Computed values

1. elementary step MoOF<sub>2</sub>* + * → MoOF* + F* on Mo(111): harmonic transition-state theory on r2SCAN+rVV10//rev-vdW-DF2 (remark: the same calculation in rev-vdW-DF2 missed its lab check on barriers) log10(k<sub>f</sub>/s⁻¹) at 200 °C 9.7, log10(k<sub>f</sub>/s⁻¹) at 300 °C 10.3, log10(k<sub>f</sub>/s⁻¹) at 400 °C 10.7, base-10 logarithm of the per-site reverse rate constant in s⁻¹ at 300 °C and unit coverages 11.5
2. splitting of CCHCHCH(C)O* into co-products CHCHC* and CCHO* on the (211) face of iridium: harmonic transition-state theory on r2SCAN+rVV10//rev-vdW-DF2 (remark: the same calculation in rev-vdW-DF2 missed its lab check on barriers) log10(k<sub>f</sub>/s⁻¹) at 200 °C 6.1, log10(k<sub>f</sub>/s⁻¹) at 300 °C 7.4, log10(k<sub>f</sub>/s⁻¹) at 400 °C 8.4, base-10 logarithm of the per-site reverse rate constant in s⁻¹ at 300 °C and unit coverages -0.7
3. HCN* → CH* + N* on the Al-terminated Al<sub>3</sub>Ta(110) surface: harmonic transition-state theory on rev-vdW-DF2 (remark: this method missed its lab check on barriers) log10(k<sub>f</sub>/s⁻¹) at 200 °C 7.1, log10(k<sub>f</sub>/s⁻¹) at 300 °C 8.2, log10(k<sub>f</sub>/s⁻¹) at 400 °C 9.0, base-10 logarithm of the per-site reverse rate constant in s⁻¹ at 300 °C and unit coverages 4.0, log10 of the reactive uptake coefficient per gas-surface collision at T = 300 °C 0.0
4. SiHOH* → OH* + SiH* on the Si-terminated (10-11) surface of hexagonal MoSi<sub>2</sub>: harmonic transition-state theory on optB88-vdW//rev-vdW-DF2 (remark: the same calculation in rev-vdW-DF2 missed its lab check on barriers) log10(k<sub>f</sub>/s⁻¹) at 200 °C 10.6, log10(k<sub>f</sub>/s⁻¹) at 300 °C 11.0, log10(k<sub>f</sub>/s⁻¹) at 400 °C 11.3, base-10 logarithm of the per-site reverse rate constant in s⁻¹ at 300 °C and unit coverages 8.4